First-principles data

formula; symmetry; system; functional; distance between the Sr-F neighbours that the load stretches most (at 0% shear strain) [Å]; distance between the Sr-F neighbours that the load stretches most (at 1.4% shear strain) [Å]; distance between the Sr-F neighbours that the load stretches most (at 3.5% shear strain) [Å]; distance between the Sr-F neighbours that the load stretches most (at 7% shear strain) [Å]; distance between the Sr-F neighbours that the load stretches most (at 10.5% shear strain) [Å]; distance between the Sr-F neighbours that the load stretches most (at 14% shear strain) [Å]
SrF2 (strontium fluoride); Fm-3m; cubic fluorite, shear plane (111), shear direction [11-2], all other σij = 0; r²SCAN; 2.507; 2.514; 2.527; 2.548; 2.572; 2.598